First-principles data

With r2SCAN meta-GGA, we obtain for Ti2Pd4Zn (space group I4/mmm) (slab: large) (remark: +0.87 eV on another face) a difference in adsorption energy (H minus OH) at the r2SCAN level of 0.12 eV.
With r2SCAN meta-GGA, we obtain for tetragonal HfPt$_{6}$Ag (space group #123) (remark: +0.43 eV on another face) a difference in adsorption energy (H minus OH) at the r2SCAN level of -0.46 eV.